Formula  Space group  System  Theory  Remark  Result
otherwise bare In0.5Ga0.5P(110)  -  reaction H* + H* → H2(g) (recombinative desorption) at two bonded surface atoms (Ga-H and P-H), 1.36 nm² cell  RPBE//r2SCAN+rVV10  r2SCAN+rVV10 missed its lab check on barriers; a higher saddle may lie on the way; one random arrangement of the alloy  activation barrier 1.52 eV; barrier for the back reaction of the adsorbed products 1.38 eV
amorphous InGaZnO4 of low density (4.75 g/cm³)  -  O atom (neighbours Zn at 1.94 Å (which has 4 O), Ga at 1.95 Å (4 O), In at 2.13 Å (5 O), In at 2.44 Å (5 O); 2.93 Å from the defect) at an O vacancy (charge +1; the missing O was bonded to 1 In and 3 Zn; nearest metals In at 2.1 Å, Zn at 2.1 Å, Zn at 2.4 Å, Zn at 3.0 Å and Zn at 3.1 Å)  HSE06 on r2SCAN geometries  a learned potential made the glass; it may ionize in a larger cell; this form is never the stable one in HSE06  s-orbital spin population in the atom's PAW sphere 0.009 electrons; on-site p spin magnetisation within the PAW radius 0.027 electrons
cubic diamond (carbon)  -  As_i, charge +2, 1 unpaired electron, no free-carrier scattering, 1e20 defects/cm³  PBEsol (partly with r2SCAN force constants) + T-matrix and Boltzmann transport  the same calculation in r2SCAN missed its lab check on dopants that give free carriers; leaves out scattering by the defect's spin or reorientation; from a small supercell, whose images affect the defect strongly  lattice thermal conductivity at 300 K with a boundary scattering length of 20 nm 56.4 W/(m K); lattice thermal conductivity at 300 K with a boundary scattering length of 100 nm 127 W/(m K); lattice thermal conductivity at 300 K with a boundary scattering length of 1000 nm 204 W/(m K)
one Au atom on a substrate-free 1H-WS2 single layer with an isolated S vacancy in the upper atomic plane of S  -  -  HSE06+rVV10 on r2SCAN+rVV10 geometries  not checked against measurements  out-of-plane diffusion barrier across the sheet from the top side, from the landing site 6.64 eV; out-of-plane diffusion barrier across the sheet from the bottom side, from the landing site 4.46 eV
SiFCH3–NiSi(010) adsorption system (nickel/silicon surface termination, Miller indices in the b < a < c setting)  -  -  optB88-vdW//rev-vdW-DF2  the same calculation in rev-vdW-DF2 missed its lab check  formation energy relative to CH4(g), SiH4(g), HF(g) and H2(g) -1.97 eV
4H-carborundum  -  Ti_Si-O_C, 4H polytype, charge 0, Cs symmetry  r²SCAN  the ground state's spin is unsure  mean separation of the defect's oxygen atom from 2 neighbouring silicon atoms 1.694 Å; total magnetic moment (spin contribution) 0 Bohr magnetons
Li-Hf co-doped wurtzite AlN with 4.17% Li and 8.33% Hf on the cation sites  -  stress-free, one quasi-random Al42Hf4Li2N48 cell  r2SCAN+rVV10  -  mean Born effective charge of N, ⊥ c -2.58 e; average Born effective charge of N, ∥ c -2.75 e
neutral Cd atom interacting with a neutral Bi atom in vacuum  -  lowest electronic state found, spin-unrestricted  scalar-relativistic r2SCAN  -  expectation value of the S² operator with the atoms 1.5 Å apart 0.76; expectation value of the S² operator with the atoms 1.6 Å apart 0.76; expectation value of the S² operator with the atoms 1.8 Å apart 0.76; expectation value of the S² operator with the atoms 2 Å apart 0.76; expectation value of the S² operator with the atoms 2.2 Å apart 0.76; expectation value of the S² operator with the atoms 2.4 Å apart 0.76
gaseous Nb(NMe2)5⁺  -  doublet, cation of: pentakis(dimethylamido)niobium  ωB97X-D3(BJ)  -  Hirshfeld charge q(Nb) 0.86 e; Hirshfeld charge of the most electron-rich dimethylamido ligand -0.05 e; highest Hirshfeld charge on an NMe2 ligand 0.23 e; integrated spin density on the Nb atom (Hirshfeld partitioning) -0.04; lowest integrated Hirshfeld spin density on a dimethylamido (NMe2) ligand 0.00; highest sum of Hirshfeld atomic spin populations over one dimethylamido ligand 0.90
the reaction MoI4* + SiCl3* → MoI3* + SiCl3I* on Si-terminated Mo3Si(110)  -  -  harmonic transition-state theory on RPBE//rev-vdW-DF2  -  log10 of the forward rate constant in s⁻¹ at 200 °C, per site at unit coverages 1.5; log10 of the forward rate constant in s⁻¹ at 300 °C, per site at unit coverages 3.5; log10 of the forward rate constant in s⁻¹ at 400 °C, per site at unit coverages 4.9
calcium disilicide (CaSi2)  R-3m, No. 166  off-center substitutional O at the Si site, the 6c Si site whose nearest neighbor is Si at 2.43 Å  GGA-PBEsol  not checked against measurements  formation energy relative to the most stable O site in the extreme Ca-rich limit, where a native defect has zero formation energy 1.98 eV; formation energy relative to the most stable O site in the extreme Si-rich limit, where a native defect has zero formation energy 3.38 eV; formation energy above that of the most favorable O site, for chemical potentials at the middle of their allowed range 2.68 eV
the reaction Rh(acac)3* → Rh(CH3C(O)CHC(CH2)O)(acac)2* + H* on Rh(111)  -  acac: acetylacetonate  harmonic transition-state theory on RPBE//rev-vdW-DF2  -  base-10 logarithm of the per-site reverse rate constant in s⁻¹ at 300 °C and unit coverages 11.5; log10 of the fraction of gas-phase collisions with the surface that lead to reaction at 300 °C -26.2
SiClCH3(a) → CH3(a) + SiCl(a) on the cobalt (0001) surface  -  -  harmonic transition-state theory on rev-vdW-DF2  this method missed its lab check on barriers  log10 of the rate constant of the forward reaction in s⁻¹ at 200 °C 3.8; log10 of the rate constant of the forward reaction in s⁻¹ at 300 °C 5.3; log10 of the rate constant of the forward reaction in s⁻¹ at 400 °C 6.3; base-10 logarithm of the per-site reverse rate constant in s⁻¹ at 300 °C and unit coverages 6.1
thermal atomic layer deposition of Al3Sc from ScI3, followed by Al(CH3)3 and then H2, on the mixed Al/Sc-terminated Al3Sc(111) surface  -  doses: 10 Pa for 2 s then 100 Pa for 10 s then 100 Pa for 10 s, with 5 s purges  a mean-field microkinetic model on rev-vdW-DF2 (worse than guessing on published processes)  this model missed its lab check; saturation is unsure, as dense layers rebuild the surface; no growth of Al3Sc, with solid C favoured; that may be false, as this functional puts deposition too far uphill; not yet steady; growth may be false, as a reactant would probably just condense  net number of Al atoms deposited per unit area per cycle at 100 °C 0.32 atoms/nm²; net number of Sc atoms deposited per unit area per cycle at 100 °C 0.00 atoms/nm²; net number of Al atoms deposited per unit area per cycle at 200 °C 0.052 atoms/nm²; net number of Sc atoms deposited per unit area per cycle at 200 °C 0.017 atoms/nm²
amorphous In-Ga-Zn-O (In:Ga:Zn = 1:2:1)  -  O atom (neighbours Ga at 1.82 Å (which has 4 O), Zn at 1.93 Å (4 O), In at 2.18 Å (6 O), Zn at 2.37 Å (5 O)), defect-free, quenched sample 3, 1 eV broadening, energy scale calibrated to ZnO's measured peak  LAK with a full core hole on r2SCAN geometries  such values missed their lab check; a learned potential made the glass  onset energy of the oxygen K-edge NEXAFS spectrum at the 0.25 Mb level 532.14 eV; centroid energy of the O K-edge absorption spectrum between 528 and 548 eV 538.61 eV; X-ray absorption peak energy E_p (O K edge, 1st of 4 peaks) 533.5 eV; energy of the 2nd of 4 peaks in the O K-edge XANES 535.5 eV; O K-edge absorption peak energy (3rd of 4 peaks) 537.7 eV; 4th peak energy in O K-XANES (of 4 peaks) 545.6 eV
niobium trialuminide (Al3Nb)  I4/mmm, No. 139  random vacancies on the Al sublattice, D022 structure, 3.1 per 100 lattice sites, or 4% of the Al sites  GGA-PBEsol  -  shortest Nb–Nb distance 3.73 Å; closest Nb···Al contact 2.63 Å; shortest Al–Al distance 2.64 Å
bixbyite In2O3(111) with a bridging hydroxyl coverage of 3.4 OH/nm²  -  reaction O-H* + O-GaMe2* → (O)2GaMe* + CH4 (later ligand exchange; following O-H* + GaMe3 → O-GaMe2* + CH4; the grafted Ga is bonded to one O and one OH of the surface), 1.78 nm² cell  r2SCAN+rVV10  may be largely strain  ZPE correction to the reaction energy, with separated products as the final state -0.07 eV
3-cation-layer α-Ga2O3(01-12) slab (corundum, R-3c) in vacuum  -  indexed on a 5.0 × 5.0 × 13.4 Å cell, bare  r2SCAN+rVV10  not checked against measurements  average bond length d_avg of O coordinated to 3 metal atoms at the surface with lower E_vac 1.93 Å; mean Bader charge on O atoms coordinated by 3 cations on the lower-vacuum-level face -1.26 e; average bond length d_avg of O coordinated to 4 metal atoms at the surface with lower E_vac 2.02 Å; mean Bader charge on O atoms coordinated by 4 cations on the lower-vacuum-level face -1.30 e
Si(111) with a full monolayer of H, one bound to each top Si atom  -  O atom (in C5H3F6O2; bonded to H and C; donating an H bond to O) of reacted hexafluoroacetylacetone (enol) (turned into C5H3F6O2 (with H from the slab, on Si)), coverage 0.87 per nm²  r2SCAN+rVV10  other products may be lower  length of the O–H bond 0.97 Å; length of the O–C bond 1.34 Å; hydrogen-bond distance from the donated H to the O acceptor 1.90 Å; Δz above the uppermost heavy atom of the adsorbate-free surface 3.3 Å
the gas-phase ion-pair formation e⁻ + TaF3 → TaF2⁺ + F⁻ + e⁻  -  -  CCSD(T)//ωB97X-D3(BJ)  not checked against measurements  thermochemical threshold at 0 K 11.36 eV
rhombohedral lanthanum aluminum oxide  R-3c, No. 167  H_i migration, path: the lowest for long-range travel, charge +1  GGA-PBEsol  an unconfirmed saddle; not checked against measurements  E_mig 0.23 eV
RuTi  Pm-3m  Co on Ti's site, rich limits set by the pure elements or spontaneous vacancies, ignoring other compounds  r²SCAN  not checked against measurements  dissolution energy of Co from bulk Co (Ru-rich) 0.37 eV; dissolution energy of Co from bulk Co (Ti-rich) 2.07 eV
gaseous Rh(Me-amd)(CO)2  -  name: dicarbonyl(N,N'-dimethylacetamidinato)rhodium  binary-encounter-Bethe (BEB) theory on Hartree-Fock orbitals with an ωB97M-V threshold  not checked against measurements; Hartree-Fock's electronic state may differ from DFT's  Maxwellian electron-impact ionization rate coefficient at T_e = 2 eV 7.5e-16 m³/s; Maxwellian electron-impact ionization rate coefficient at T_e = 3 eV 4.9e-15 m³/s; Maxwellian electron-impact ionization rate coefficient at T_e = 5 eV 2.9e-14 m³/s; Maxwellian electron-impact ionization rate coefficient at T_e = 10 eV 1.5e-13 m³/s
surface reaction CHCC(a) → CH(a) + C2(a) on Si-terminated CoSi2(111) with O preadsorbed at 8.1 atoms nm⁻²  -  1.12 nm² cell  optB88-vdW//rev-vdW-DF2  the same calculation in rev-vdW-DF2 missed its lab check on clean surfaces' barriers; the layer has a lower arrangement that the search missed; the barrier may be too high, as the path starts above the reactants' lowest state; the surface itself rearranges; counts from the reactant's rearranged layer; the top may be too high, as its layer is in a higher form than the reactant's; the search may have missed a lower arrangement of the layer; may include a further rebuilding of the surface  transition-state destabilization relative to the clean surface, both energies referenced to the gas (positive = less stable) -0.69 eV